In the lab, InP (cubic, F-43m) shows an electron affinity of 4.38 eV. We ran DFT-PBEsol on a wurtzite InP(10-10) slab (P63mc) (10.9 Å film) and found that its EA is 4.16 eV.
When an ordered Zr0.5Hf0.5O2(100) slab (I-4m2) (4.0 Å film) is calculated with DFT-HSE06, the EA is 2.31 eV.
We ran HSE06@PBE on a 2H-SiC(10-10) slab (P63mc) (10.7 Å film, hydrogen-capped) and found that its EA is 1.79 eV.
When BN (cubic, F-43m) is measured, the electron affinity is -0.3 eV. We ran r2SCAN+rVV10 on an ultrathin sheet of BN (Fmm2) (4 layers) and found that its EA is 1.71 eV.
We ran HSE06@PBE on the (010) surface of Ga3Al2P5 (Cm) (7.7 Å film) and found that its EA is 3.97 eV.
When an InGaAlAs3(010) slab (Imm2) (8.2 Å film) is calculated with HSE06@PBE, the EA is 3.75 eV.
We ran DFT (LDA) on the (100) surface of Al5PAs4 (Imm2) (6.0 Å film) and found that its EA is 5.33 eV.
We ran DFT (LDA) on an ultrathin sheet of BAs (P63/mmc) (3 layers) and found that its EA is 5.18 eV.
Experimentally, TiO2 (rutile, P42/mnm) has an electron affinity of 4 eV (single crystal, derived from Au barrier height, assuming effective mass 9 m0, Au Schottky barrier). We ran DFT-PBE on the (001) face of rutile (TiO2) (8.9 Å film) and found that its EA is 3.93 eV.
We ran DFT-PBEsol on an ultrathin sheet of CrBr2Cl and found that its EA is 4.63 eV.
As measured, PbSe (Fm-3m) has an electron affinity of 4.2 eV. We ran optB88-vdW on a B1 PbSe(001) slab (9.3 Å film) and found that its EA is 3.86 eV.
When an ordered ZnS0.5Se0.5(010) slab (Pmc21) (20.5 Å film) is calculated with PBE0@PBE, the EA is 3.50 eV.